Simulation summary

1. amorphous In-Ga-Zn-O (In:Ga:Zn = 1:3:6), Zn atom (bonded to 4 O; to 5 O without the defect; 2.52 Å from the defect) at an O vacancy (charge +2; the missing O was bonded to 2 Ga and 1 Zn; nearest metals Ga at 2.0 Å, Zn at 2.5 Å, Zn at 3.1 Å, Ga at 3.2 Å and Zn at 3.4 Å): HSE06 on r²SCAN geometries (remark: such values missed their lab check; a learned potential made the glass; includes a lasting rearrangement of the glass; the sign means little, as η is near 1) QCC C_Q for Zn-67 -18.8 MHz
2. amorphous indium-zinc oxide (1:3 In:Zn), Zn atom (with a share of the trapped electrons; neighbours O at 1.93, 1.95 and 2.08 Å; nearest metal Zn at 2.44 Å; 1.69 Å from the defect) at an O vacancy with one H 3.7 Å away (charge -1; as H on metal; the missing O was bonded to 4 Zn; the metals nearest to the vacant site are Zn at 1.3 Å, Zn at 1.7 Å, Zn at 1.7 Å, Zn at 2.8 Å and In at 3.3 Å): LAK on r²SCAN geometries (remark: such values missed their lab check; a learned potential made the glass; it may ionize in a larger cell; metals trap two of the electrons, and in HSE06 such forms are almost never as stable as charge +1; includes a lasting rearrangement of the glass; the sign means little, as η is near 1) QCC C_Q for Zn-67 25.3 MHz, ηQ 0.88
3. amorphous Ga-Zn oxide (Ga:Zn = 1:5), Zn atom (bonded to 4 O; to 5 O without the defect; 1.95 Å from the defect) at an O vacancy (charge 0; the missing O was bonded to 1 Ga and 3 Zn; nearest metals Ga at 1.4 Å, Zn at 1.7 Å, Zn at 2.0 Å, Zn at 2.3 Å and Zn at 3.4 Å): LAK on r²SCAN geometries (remark: such values missed their lab check; a learned potential made the glass) QCC C_Q for Zn-67 -32.0 MHz
4. amorphous In-Ga-Zn-O (In:Ga:Zn = 5:1:6), Zn atom (bonded to 4 O; 3.09 Å from the defect) at an O vacancy with one H 2.7 Å away (charge -1; as H on metal; the missing O was bonded to 1 In and 3 Zn; the metals nearest to the vacant site are Zn at 1.6 Å, Zn at 1.8 Å, In at 2.0 Å, Zn at 2.2 Å and Zn at 3.1 Å): LAK on r²SCAN geometries (remark: such values missed their lab check; a learned potential made the glass; it may ionize in a larger cell; metals trap two of the electrons, and in HSE06 such forms are almost never as stable as charge +1) QCC C_Q for Zn-67 -17.0 MHz
5. amorphous In-Ga-Zn-O (In:Ga:Zn = 1:1:4), Zn atom (bonded to 4 O at 1.95 to 2.04 Å), defect-free, quenched sample 5: HSE06 on r²SCAN geometries (remark: such values missed their lab check; a learned potential made the glass; the sign means little, as η is near 1) QCC C_Q for Zn-67 -18.3 MHz
6. amorphous Ga-Zn oxide (Ga:Zn = 1:1), Zn atom (bonded to 4 O; 3.49 Å from the defect) at an O vacancy (charge +2; the missing O was bonded to 1 Ga and 3 Zn; nearest metals Ga at 2.2 Å, Zn at 2.7 Å, Zn at 2.8 Å, Zn at 2.8 Å and Zn at 3.1 Å): LAK on r²SCAN geometries (remark: such values missed their lab check; a learned potential made the glass; includes a lasting rearrangement of the glass) QCC C_Q for Zn-67 16.8 MHz
7. amorphous gallium-zinc oxide (1:2 Ga:Zn), Zn atom (bonded to 4 O; 3.21 Å from the defect) at an O vacancy holding two H (charge 0; as two H on metals; the missing O was bonded to 1 Ga and 3 Zn; nearest metals Zn at 2.0 Å, Ga at 2.2 Å, Zn at 2.3 Å, Zn at 2.3 Å and Ga at 3.3 Å): HSE06 on r²SCAN geometries (remark: such values missed their lab check; a learned potential made the glass; the sign means little, as η is near 1) QCC C_Q for Zn-67 32.1 MHz
8. amorphous In-Ga-Zn oxide (In:Ga:Zn = 4:1:1), Zn atom (bonded to 5 O at 1.97 to 2.16 Å), defect-free, quenched sample 5: r2SCAN (remark: such values missed their lab check; a learned potential made the glass; the sign means little, as η is near 1) QCC C_Q for Zn-67 -18.5 MHz, ηQ 0.94
9. amorphous In-Ga-Zn-O (In:Ga:Zn = 2:3:1), Zn atom (bonded to 4 O; 3.83 Å from the defect) at an O vacancy holding one H (charge +1; as H on metal; the missing O was bonded to 1 In and 2 Ga; nearest metals Ga at 1.8 Å, In at 1.9 Å, Ga at 2.8 Å, Ga at 3.3 Å and Ga at 3.4 Å): HSE06 on r²SCAN geometries (remark: such values missed their lab check; a learned potential made the glass) QCC C_Q for Zn-67 21.7 MHz
10. amorphous In-Ga-Zn-O (In:Ga:Zn = 3:2:1), Zn atom (neighbours O at 1.97, 2.04, 2.09 and 2.25 Å; H at 1.73 Å; nearest metal Zn at 3.16 Å; 1.73 Å from the defect) at interstitial H (charge -1; as H on metal; nearest metals Zn at 1.7 Å, In at 2.0 Å, Ga at 3.0 Å, In at 3.3 Å and Zn at 3.4 Å): HSE06 on r²SCAN geometries (remark: such values missed their lab check; a learned potential made the glass; usually not the lowest form at this charge; includes a lasting rearrangement of the glass; the sign means little, as η is near 1) QCC C_Q for Zn-67 -7.4 MHz, ηQ 1
11. amorphous In-Zn oxide (In:Zn = 1:2), Zn atom (bonded to 3 O at 1.89 to 1.91 Å), defect-free, quenched sample 4: r2SCAN (remark: such values missed their lab check; a learned potential made the glass) QCC C_Q for Zn-67 52.1 MHz, ηQ 0.04
12. amorphous InGaZnO4 (cooled at 3 K/ps), Zn atom (bonded to 3 O; 3.97 Å from the defect) at interstitial H (charge -1; as a hydroxyl; nearest metals Ga at 2.4 Å, Ga at 2.4 Å, Zn at 2.6 Å, Ga at 3.2 Å and Ga at 3.3 Å): HSE06 on r²SCAN geometries (remark: such values missed their lab check; a learned potential made the glass; it may ionize in a larger cell; metals trap two of the electrons, and in HSE06 such forms are almost never as stable as charge +1) QCC C_Q for Zn-67 52.5 MHz
13. amorphous In-Ga-Zn-O (In:Ga:Zn = 5:1:3), Zn atom (bonded to 5 O; to 4 O without the defect; 2.56 Å from the defect) at interstitial H (charge -1; as a hydroxyl; nearest metals Zn at 2.6 Å, Zn at 2.6 Å, In at 2.6 Å, In at 2.6 Å and Ga at 2.7 Å): LAK on r²SCAN geometries (remark: such values missed their lab check; a learned potential made the glass; metals trap two of the electrons, and in HSE06 such forms are almost never as stable as charge +1; includes a lasting rearrangement of the glass) QCC C_Q for Zn-67 12.0 MHz
14. amorphous In-Ga-Zn-O (In:Ga:Zn = 1:3:2), Zn atom (bonded to 4 O; 3.23 Å from the defect) at interstitial H (charge -1; as a hydroxyl; nearest metals Zn at 2.6 Å, Zn at 2.7 Å, Ga at 2.7 Å, In at 2.8 Å and Ga at 2.9 Å): HSE06 on r²SCAN geometries (remark: such values missed their lab check; a learned potential made the glass; metals trap two of the electrons, and in HSE06 such forms are almost never as stable as charge +1) QCC C_Q for Zn-67 13.7 MHz
15. amorphous In-Zn oxide (In:Zn = 1:5), Zn atom (bonded to 4 O; 3.97 Å from the defect) at an O vacancy holding two H (charge 0; as two H on metals; the missing O was bonded to 4 Zn; nearest metals Zn at 1.9 Å, Zn at 1.9 Å, Zn at 2.3 Å, Zn at 2.4 Å and Zn at 3.1 Å): r2SCAN (remark: such values missed their lab check; a learned potential made the glass) QCC C_Q for Zn-67 -14.0 MHz, ηQ 0.81
16. amorphous In-Ga-Zn-O (In:Ga:Zn = 1:1:2), Zn atom (bonded to 4 O at 1.90 to 2.07 Å), defect-free, quenched sample 7: r2SCAN (remark: such values missed their lab check; a learned potential made the glass) QCC C_Q for Zn-67 30.9 MHz, ηQ 0.30
17. amorphous In-Ga-Zn-O (In:Ga:Zn = 2:1:3), Zn atom (bonded to 5 O; 3.70 Å from the defect) at interstitial H (charge +1; as a hydroxyl; nearest metals Ga at 2.4 Å, In at 2.5 Å, Zn at 2.6 Å, Zn at 2.7 Å and In at 3.2 Å): LAK on r²SCAN geometries (remark: such values missed their lab check; a learned potential made the glass; includes a lasting rearrangement of the glass) QCC C_Q for Zn-67 17.1 MHz
18. amorphous In-Ga-Zn oxide (In:Ga:Zn = 1:2:1), Zn atom (bonded to 4 O; to 5 O without the defect; 3.24 Å from the defect) at an O vacancy (charge 0; the missing O was bonded to 1 In and 2 Ga; nearest metals Ga at 1.5 Å, Ga at 1.8 Å, In at 2.9 Å, In at 2.9 Å and Zn at 3.2 Å): LAK on r²SCAN geometries (remark: such values missed their lab check; a learned potential made the glass) QCC C_Q for Zn-67 17.3 MHz
19. amorphous In-Ga-Zn-O (In:Ga:Zn = 10:1:1), Zn atom (bonded to 3 O; to 4 O without the defect; 2.74 Å from the defect) at an O vacancy holding one H (charge +1; as H on metal; the missing O was bonded to 3 In and 1 Zn; nearest metals In at 2.2 Å, In at 2.3 Å, Zn at 2.7 Å, In at 2.7 Å and Zn at 3.6 Å): HSE06 on r²SCAN geometries (remark: such values missed their lab check; a learned potential made the glass) QCC C_Q for Zn-67 48.7 MHz
20. amorphous In-Zn oxide (In:Zn = 1:1), Zn atom (bonded to 5 O; to 4 O without the defect; 2.62 Å from the defect) at interstitial H (charge +1; as a hydroxyl; nearest metals Zn at 2.5 Å, Zn at 2.6 Å, Zn at 2.6 Å, In at 2.6 Å and In at 2.8 Å): r2SCAN (remark: such values missed their lab check; a learned potential made the glass) QCC C_Q for Zn-67 13.1 MHz, ηQ 0.19
21. amorphous In-Zn oxide (In:Zn = 2:1), Zn atom (bonded to 5 O; 3.20 Å from the defect) at interstitial H (charge -1; as a hydroxyl; nearest metals In at 2.5 Å, Zn at 2.5 Å, In at 2.6 Å, In at 2.7 Å and In at 3.0 Å): r2SCAN (remark: such values missed their lab check; a learned potential made the glass; it may ionize in a larger cell; metals trap two of the electrons, and in HSE06 such forms are almost never as stable as charge +1) QCC C_Q for Zn-67 -21.1 MHz, ηQ 0.77
22. amorphous gallium-zinc oxide (2:1 Ga:Zn), Zn atom (bonded to 4 O at 1.83 to 2.49 Å), defect-free, quenched sample 7: r2SCAN (remark: such values missed their lab check; a learned potential made the glass) QCC C_Q for Zn-67 48.6 MHz, ηQ 0.75